{"compound": "NaBiZr2O6", "space_group": "R3", "system": "+1% biaxial strain in the (10-10) plane", "method": "MACE-MPA-0+D3(BJ) (machine-learned potential)", "energy difference ΔE with respect to the unstrained lattice [meV per atom]": 1.713, "direction-averaged in-plane stress σip (positive for tension) [GPa]": 1.966}
{"compound": "trigonal Te", "space_group": "P3121", "system": "+1% uniaxial strain along [1-100]", "method": "PBE+D3(BJ)", "energy difference ΔE with respect to the unstrained lattice [meV per atom]": 0.290, "uniaxial stress σ (positive in tension) [GPa]": 0.299}